Relaxed structures from a DFT study of these cases:
- the reaction Mn(NMe3)* + NMe3(g) → Mn(NMe3)2* at a top Mn atom (originally bonded to 5 Cl) on MnCl2(10-14)
- the reaction Mn(NMe3)2* + 2 Cl* → Mn vacancy + MnCl2(NMe3)2(g) at a top Mn atom (originally bonded to 5 Cl) on MnCl2(10-14)
- the reaction Mn* + 2 Cl* → Mn vacancy + MnCl2(g) at a top Mn atom (originally bonded to 5 Cl) on MnCl2(10-14)
- the reaction Mn* + 2 Cl* + 2 NMe3(g) → Mn vacancy + MnCl2(NMe3)2(g) at a top Mn atom (originally bonded to 5 Cl) on MnCl2(10-14)
- the etch reaction MnCl2(s) + 2 NMe3(g) → MnCl2(NMe3)2(g) of bulk MnCl2 (R-3m)
- a top Mn atom (originally bonded to 5 Cl) carrying 1 NMe3 on MnCl2(10-14)
- a top Mn atom (originally bonded to 5 Cl) carrying 2 NMe3 on MnCl2(10-14)

They can include metastable forms and reference structures, such as a clean host or a free molecule. Learned potentials proposed many of the starting structures, and made any amorphous part.

A slab (C6Cl48H18Mn24N2, net moment 120 μB), relaxed in r2SCAN+rVV10 with the first 18 atoms held:
98
Lattice="13.1473 0 0 5.2802 12.0403 0 0 0 27.5" pbc="T T F"
Cl 13.055 0.14 6
Cl 2.979 2.147 6
Cl 6.051 4.154 6
Cl 9.121 6.161 6
Cl 12.193 8.168 6
Cl 15.264 10.174 6
Cl 8.175 0.903 6.336
Cl 11.246 2.909 6.336
Cl 14.317 4.916 6.336
Cl 4.241 6.923 6.336
Cl 7.312 8.93 6.336
Cl 10.383 10.937 6.336
Mn 10.707 0.38 6.488
Mn 13.779 2.386 6.488
Mn 3.703 4.393 6.488
Mn 6.774 6.4 6.488
Mn 9.845 8.407 6.488
Mn 12.916 10.414 6.488
Mn 8.013 1.129 8.833
Mn 11.097 3.141 8.802
Cl 8.606 3.588 8.838
Mn 14.172 5.147 8.827
Cl 11.688 5.606 8.839
Mn 4.098 7.147 8.834
Mn 7.153 9.196 8.831
Cl 4.656 9.589 8.845
Cl 10.515 0.657 8.928
Cl 5.536 1.576 8.937
Cl 13.601 2.669 8.929
Cl 3.514 4.657 8.931
Cl 6.595 6.681 8.918
Cl 14.757 7.6 8.917
Cl 9.669 8.69 8.921
Cl 12.739 10.694 8.935
Mn 10.22 11.17 8.856
Cl 7.768 11.633 8.892
Cl 13.05 0.085 11.317
Cl 11.008 3.293 11.335
Cl 9.109 6.201 11.328
Cl 7.992 1.257 11.396
Mn 8.516 3.713 11.365
Cl 6.04 4.142 11.38
Cl 14.07 5.225 11.391
Mn 11.612 5.736 11.367
Cl 4.041 7.252 11.376
Cl 12.223 8.185 11.399
Cl 7.115 9.248 11.357
Mn 4.625 9.775 11.387
Cl 10.134 11.256 11.426
Mn 5.47 1.63 11.502
Mn 14.738 7.666 11.47
Mn 7.587 11.755 11.493
Cl 15.261 10.129 11.719
Cl 3.025 2.121 11.752
H 11.193 0.775 13.203
H 13.37 1.939 13.209
Mn 5.923 4.408 13.814
Mn 8.944 6.46 13.754
Mn 12.048 8.378 13.832
H 10.55 2.263 13.919
Cl 8.457 3.942 13.908
Cl 11.442 5.872 13.921
Cl 4.644 9.613 13.9
Cl 5.678 1.815 14.044
H 12.546 3.317 13.972
Cl 14.524 7.565 14.034
Cl 7.469 11.805 14.014
C 10.974 1.282 14.144
C 13.088 2.386 14.161
Cl 3.61 4.547 14.265
Cl 9.703 8.676 14.322
Mn 15.258 9.894 14.27
Mn 3.254 2.103 14.402
Cl 6.633 6.661 14.368
Cl 12.902 10.524 14.42
H 10.249 0.721 14.729
H 13.964 2.622 14.766
N 12.224 1.455 14.923
Mn 5.268 11.532 15.338
H 11.39 3.06 16.028
C 11.892 2.103 16.214
H 7.967 9.909 16.158
Cl 16.005 10.835 16.33
H 5.979 8.594 16.381
Cl 2.538 2.025 16.596
H 11.228 1.456 16.785
H 12.813 2.287 16.767
H 8.077 11.511 16.92
C 7.67 10.507 17.017
N 6.193 10.57 17.091
H 4.612 9.188 17.346
C 5.695 9.185 17.25
H 8.058 10.041 17.931
H 6.141 8.74 18.147
H 0.936 0.331 18.18
C 5.811 11.365 18.277
H 17.872 11.402 18.356
H 6.218 10.904 19.185

A slab (C6Cl48H18Mn24N2, net moment 120 μB), relaxed in r2SCAN+rVV10 with the first 18 atoms held:
98
Lattice="13.1473 0 0 5.2802 12.0403 0 0 0 27.5" pbc="T T F"
Cl 13.055 0.14 6
Cl 2.979 2.147 6
Cl 6.051 4.154 6
Cl 9.121 6.161 6
Cl 12.193 8.168 6
Cl 15.264 10.174 6
Cl 8.175 0.903 6.336
Cl 11.246 2.909 6.336
Cl 14.317 4.916 6.336
Cl 4.241 6.923 6.336
Cl 7.312 8.93 6.336
Cl 10.383 10.937 6.336
Mn 10.707 0.38 6.488
Mn 13.779 2.386 6.488
Mn 3.703 4.393 6.488
Mn 6.774 6.4 6.488
Mn 9.845 8.407 6.488
Mn 12.916 10.414 6.488
Mn 8.013 1.131 8.832
Mn 11.097 3.14 8.802
Cl 8.607 3.589 8.839
Mn 14.173 5.148 8.827
Cl 11.689 5.606 8.838
Mn 4.098 7.149 8.834
Mn 7.153 9.197 8.831
Cl 4.657 9.591 8.846
Cl 10.515 0.657 8.928
Cl 5.536 1.577 8.937
Cl 13.602 2.67 8.928
Cl 3.516 4.659 8.931
Cl 6.596 6.682 8.918
Cl 14.758 7.601 8.918
Cl 9.668 8.691 8.921
Cl 12.738 10.695 8.935
Mn 10.219 11.172 8.856
Cl 7.767 11.633 8.894
Cl 13.051 0.087 11.322
Cl 11.011 3.292 11.335
Cl 9.108 6.2 11.329
Cl 7.992 1.256 11.396
Mn 8.519 3.711 11.366
Cl 6.043 4.143 11.381
Cl 14.069 5.225 11.391
Mn 11.611 5.736 11.365
Cl 4.042 7.253 11.376
Cl 12.224 8.185 11.398
Cl 7.114 9.247 11.358
Mn 4.625 9.777 11.388
Cl 10.137 11.256 11.426
Mn 5.471 1.63 11.502
Mn 14.74 7.663 11.47
Mn 7.589 11.751 11.498
Cl 15.26 10.13 11.718
Cl 3.027 2.118 11.752
H 11.2 0.797 13.219
H 13.386 1.945 13.217
Mn 5.921 4.408 13.816
Mn 8.943 6.461 13.754
Mn 12.046 8.38 13.831
H 10.578 2.294 13.933
Cl 8.458 3.942 13.906
Cl 11.442 5.873 13.92
Cl 4.641 9.603 13.901
Cl 5.684 1.815 14.043
H 12.577 3.329 13.986
Cl 14.521 7.567 14.035
Cl 7.47 11.803 14.017
C 10.989 1.309 14.159
C 13.113 2.392 14.171
Cl 3.607 4.544 14.265
Cl 9.701 8.677 14.32
Mn 15.254 9.898 14.265
Mn 3.26 2.098 14.405
Cl 6.635 6.657 14.382
Cl 12.899 10.525 14.422
H 10.259 0.757 14.746
H 13.992 2.62 14.773
N 12.244 1.467 14.935
Mn 5.259 11.527 15.331
H 11.428 3.078 16.045
C 11.922 2.116 16.228
H 7.946 9.893 16.154
Cl 16.001 10.853 16.32
H 5.948 8.598 16.393
Cl 2.565 2.016 16.606
H 11.253 1.474 16.8
H 12.847 2.29 16.778
H 8.076 11.498 16.907
C 7.659 10.499 17.011
N 6.183 10.576 17.091
C 5.673 9.197 17.26
H 4.591 9.209 17.361
H 8.046 10.034 17.926
H 0.949 0.341 18.173
H 6.119 8.752 18.157
C 5.813 11.38 18.275
H 17.874 11.429 18.357
H 6.218 10.918 19.183

A slab (C6Cl48H18Mn24N2, net moment 120 μB), relaxed in r2SCAN+rVV10 with the first 18 atoms held:
98
Lattice="13.1473 0 0 5.2802 12.0403 0 0 0 27.5" pbc="T T F"
Cl 13.055 0.14 6
Cl 2.979 2.147 6
Cl 6.051 4.154 6
Cl 9.121 6.161 6
Cl 12.193 8.168 6
Cl 15.264 10.174 6
Cl 8.175 0.903 6.336
Cl 11.246 2.909 6.336
Cl 14.317 4.916 6.336
Cl 4.241 6.923 6.336
Cl 7.312 8.93 6.336
Cl 10.383 10.937 6.336
Mn 10.707 0.38 6.488
Mn 13.779 2.386 6.488
Mn 3.703 4.393 6.488
Mn 6.774 6.4 6.488
Mn 9.845 8.407 6.488
Mn 12.916 10.414 6.488
Mn 8.02 1.134 8.827
Mn 11.09 3.142 8.801
Cl 8.597 3.592 8.832
Mn 14.168 5.16 8.832
Cl 11.679 5.603 8.829
Mn 7.127 9.187 8.829
Mn 10.232 11.162 8.834
Cl 7.771 11.633 8.844
Cl 10.52 0.658 8.928
Cl 5.536 1.58 8.914
Cl 13.598 2.676 8.926
Cl 3.513 4.674 8.934
Cl 6.585 6.68 8.919
Mn 4.092 7.174 8.856
Cl 14.758 7.605 8.932
Cl 9.653 8.686 8.917
Cl 4.649 9.606 8.894
Cl 12.747 10.696 8.932
Cl 13.101 0.127 11.32
Cl 10.987 3.282 11.332
Cl 9.087 6.189 11.322
Cl 7.991 1.251 11.389
Mn 8.508 3.709 11.359
Cl 6.022 4.134 11.393
Cl 14.064 5.225 11.393
Mn 11.605 5.735 11.353
Cl 4.044 7.279 11.425
Cl 12.205 8.174 11.373
Cl 7.098 9.24 11.358
Cl 10.161 11.253 11.376
Mn 7.61 11.73 11.384
Mn 5.491 1.62 11.47
Mn 14.733 7.686 11.501
Mn 4.615 9.812 11.495
Cl 3.023 2.134 11.706
Cl 15.268 10.119 11.746
H 11.264 0.561 13.214
H 13.189 2.111 13.208
Mn 8.917 6.447 13.749
Mn 5.919 4.368 13.828
Mn 12.009 8.388 13.809
H 12.068 3.28 13.929
Cl 8.456 3.919 13.913
Cl 11.418 5.882 13.899
Cl 7.764 11.651 13.896
Cl 5.658 1.779 14.031
H 10.322 1.857 13.982
Cl 14.482 7.563 14.037
Cl 4.615 9.94 14.015
C 10.967 0.993 14.167
C 12.808 2.508 14.15
Mn 3.224 2.054 14.255
Cl 6.584 6.637 14.317
Cl 12.819 10.559 14.26
Cl 3.609 4.46 14.409
Cl 9.663 8.645 14.368
Mn 15.197 9.895 14.409
H 13.608 2.956 14.734
H 10.408 0.279 14.773
N 12.165 1.421 14.927
Mn 5.756 11.859 15.326
H 11.016 2.811 16.04
H 6.2 8.743 16.141
C 11.702 1.975 16.222
Cl 2.059 1.756 16.314
H 8.181 10.067 16.383
Cl 15.55 10.488 16.61
H 11.175 1.197 16.775
H 12.558 2.333 16.791
H 4.675 9.257 16.897
C 5.758 9.245 16.999
N 6.27 10.631 17.081
C 7.739 10.554 17.251
H 8.154 11.553 17.354
H 6.033 8.704 17.913
H 7.97 9.967 18.147
H 17.74 11.297 18.165
H 0.779 0.265 18.348
C 5.678 11.287 18.266
H 5.945 10.734 19.174

A molecule (C6Cl2H18MnN2, net moment 5 μB), relaxed in r2SCAN+rVV10:
29
C6Cl2H18MnN2
Mn -0.335 -0.937 0.732
Cl 1.022 -1.111 2.548
Cl -2.149 -2.041 -0.083
N -1.135 1.129 0.968
C -0.079 2.101 1.28
C -1.9 1.568 -0.207
C -2.041 0.999 2.124
H 0.581 2.212 0.419
H 0.503 1.738 2.126
H -0.509 3.082 1.519
H -2.388 2.533 -0.016
H -2.651 0.817 -0.447
H -1.229 1.682 -1.058
H -2.509 1.965 2.355
H -1.471 0.657 2.987
H -2.814 0.268 1.891
N 1.121 -1.167 -0.939
C 0.516 -0.882 -2.247
C 2.325 -0.347 -0.745
C 1.481 -2.594 -0.865
H 0.263 0.177 -2.309
H -0.395 -1.469 -2.357
H 1.213 -1.123 -3.06
H 2.063 0.708 -0.821
H 3.079 -0.576 -1.509
H 2.734 -0.54 0.245
H 1.919 -2.802 0.111
H 2.205 -2.85 -1.65
H 0.582 -3.197 -0.992
